First-principles data

silicon-rich hydrogenated amorphous silicon nitride (SiN:H) with 13% H (modelled as Si52N56H16), reaction Si-Si + H2O → Si-OH + H-Si of one molecule with one Si-Si bond, at one 2.26 Å bond picked for a low transition state, with the attacked Si bonded to 3 N and 1 Si, and the leaving Si to 3 N and 1 Si at angles of 96°, 109° and 122° to the bond by r2SCAN on r2SCAN+rVV10 geometries (remark: the same calculation in r2SCAN+rVV10 missed its lab check on reaction energies; the glass is a bond-switching model) → energy of the product minus that of the free molecule plus the empty glass -1.11 eV
amorphous In-Ga oxide (In:Ga = 1:2), O atom (bonded to 4 Ga; 2.42 Å from the defect) at interstitial H (charge -1; as H on metal; nearest metals Ga at 1.5 Å, Ga at 2.1 Å, In at 2.8 Å, Ga at 2.8 Å and In at 2.9 Å) by LAK on r2SCAN geometries (remark: such values missed their lab check; a learned potential made the glass; usually not the lowest form at this charge) → ¹⁷O quadrupolar coupling constant C_Q 1.88 MHz
amorphous indium gallium zinc oxide with an atomic ratio of In:Ga:Zn = 2:1:3, Zn atom (bonded to 4 O; 3.86 Å from the defect) at an O vacancy holding two H (charge 0; as two H on metals; the missing O was bonded to 1 In, 1 Ga and 2 Zn; nearest metals Ga at 1.9 Å, Zn at 2.1 Å, Zn at 2.1 Å, In at 2.4 Å and Zn at 3.3 Å) by r²SCAN (remark: not checked against measurements; a learned potential made the glass; with the core hole its sign may differ) → Zn 1s binding energy shift in the initial-state approximation, relative to the Zn mean in the pristine film 0.18 eV, initial-state Zn 1s core-level binding energy shift relative to the same atom in the defect-free structure 0.15 eV
Si$_{0.5}$Ge$_{0.5}$(100)-(2×1), with one H on each dimer atom, after replacing 6.5 H per nm² by Cl, surface unit cell of 1.23 nm² by RPBE//r2SCAN+rVV10 (remark: one random arrangement of the alloy; r2SCAN+rVV10 missed its lab check on level shifts) → change in the vacuum level from the unmodified surface, with potentials aligned deep in the slab 1.27 eV
coherent rutile TiO$_2$/HfO$_2$ multilayer with periodic (100) stacking, 1 and 3 cation planes in turn, stress-free, space group P2, the ideal rutile cell's axes, single domain at 0 K and fixed strain by GGA-PBEsol (remark: the same calculation in r2SCAN+rVV10 missed its lab check; undoped rutile TiO2 comes out much too soft) → isotropic average of the static dielectric tensor 29.4, static k value (out of plane) 30.0, static dielectric tensor component ε$_{aa}$ 30.0, static permittivity ε$_b$ 31.0, static permittivity parallel to the c axis 27.0
CH$_2$C(CH$_2$)CO* → CH$_2$CCH$_2$* + CO* on Ru(0001) by harmonic transition-state theory on RPBE//rev-vdW-DF2 → log10(k$_1$/s⁻¹), forward step, T = 200 °C 12.0, log10(k$_1$/s⁻¹), forward step, T = 300 °C 12.4, log10(k$_1$/s⁻¹), forward step, T = 400 °C 12.6, base-10 logarithm of the per-site reverse rate constant in s⁻¹ at 300 °C and unit coverages 3.4
F⁻ + TaHF⁺ ion-pair channel of gas-phase TaHF$_2$ under electron impact by ωB97M-V//ωB97X-D3(BJ) (remark: not checked against measurements; a ground state's spin is unsure) → 0 K thermochemical limit for the reaction 11.12 eV
hafnium zirconium oxide HfZrO$_4$ (Cmmm, No. 65), Pb$_\text{Hf}$ by DD-RSH-CAM (remark: this charge state isn't settled) → Pb–O nearest-neighbour bond length for charge +2 2.03 Å, Pb dopant offset from the lattice site at q = +2 0.36 Å, Pb–O nearest-neighbour bond length for charge +1 2.10 Å, Pb dopant offset from the lattice site at q = +1 0.14 Å, Pb–O nearest-neighbour bond length for charge 0 2.12 Å, Pb dopant offset from the lattice site at q = 0 0.00 Å
diffusion of the Si vacancy along the (111) twin boundary in MnP-type NiSi by RPBE (remark: not checked against measurements) → energy barrier to migration along [1$\bar{1}$0] 1.36 eV, migration energy in the plane, orthogonal to [1$\bar{1}$0] 1.36 eV, lowest activation energy for migration along the boundary minus that in the bulk 0.48 eV, migration barrier in the easiest direction minus the bulk's, plus the segregation energy 0.23 eV
5-fold site of α-AlF$_3$(01$\bar{1}$2), reaction Al(SCH3)2* + F* → Al vacancy + AlF(SCH3)2(g) at a top Al atom (originally bonded to 5 F), surface unit cell of 1.92 nm² by r2SCAN+rVV10 (remark: not checked against measurements; a state may be metastable) → energy change on desorption of the etch product 5.31 eV
one Fe atom on free-standing monolayer 1T-TiS2 with two S vacancies, one in each face and as close as they can be by r2SCAN+rVV10 (remark: not checked against measurements; the empty opening is metastable) → E$_b$ for penetration through the sheet, from the most stable site 1.55 eV
polar o-HfO$_2$ with 6.25% of the cations replaced by Mg and 3.12% of the O sites left vacant as compensation, stress-free, single Hf$_{30}$Mg$_2$O$_{62}$ special quasirandom structure, lowest-barrier path found without constraints for polarization reversal in 32 formula units by r²SCAN (remark: not checked against measurements) → polarization reversal barrier 39.3 meV per formula unit
the gas-phase dissociative ionization e⁻ + Se(CF3)2 → Se(CF3) + CF3⁺ + 2 e⁻ by ωB97M-V//ωB97X-D3(BJ) (remark: not checked against measurements) → 0 K thermochemical limit for the reaction 11.63 eV
CuCl$_2$(001) surface, reaction Cu(C2H5)* + Cl* → Cu vacancy + CuCl(C2H5)(g) at a top Cu atom (originally bonded to 4 Cl), surface unit cell of 1.67 nm² by RPBE//r2SCAN+rVV10 (remark: not checked against measurements; a lower magnetic state may exist; a state may be metastable; an electron also moves, which the equation doesn't show; its electronic state is in doubt) → energy change on desorption of the etch product 1.38 eV
hydrogenated amorphous silicon carbide (SiC:H) with 42% H (modelled as Si40C44H60), reaction Si-H + H2 → Si-H + H2 of one molecule with one Si-H bond, at one 1.5 Å bond picked as typical, with the attacked Si bonded to 1 H and 3 C, and the leaving H to 1 Si by r2SCAN+rVV10 (remark: the glass is a bond-switching model; an exchange, so it measures only a rearrangement of the glass) → ΔE$_{ZPE}$ for the reaction of the free gas with the empty glass, with the by-product removed to the gas phase 0.00 eV
monoclinic HfO$_2$ (P2$_1$/c, No. 14), Va$_\text{O}$–In$_\text{Hf}$ pair, charge +2, spin 1/2, on the O site with 3 Hf at a mean 2.08 Å, about C1 symmetry, nucleus: O with 2 Hf at 2.19 to 2.27 Å, 1 In at 2.20 Å and 1 O at 2.50 Å, with the most spin by PBEsol on HSE06 geometries → Fermi contact hyperfine coupling a$_{iso}$ of ¹⁷O -23.0 MHz, ¹⁷O dipolar hyperfine coupling T (A∥ = a$_{iso}$ + 2T) -77.0 MHz, oxygen-17 quadrupole coupling constant (QCC) -7.27 MHz, Voronoi atomic spin population ρ 0.518 electrons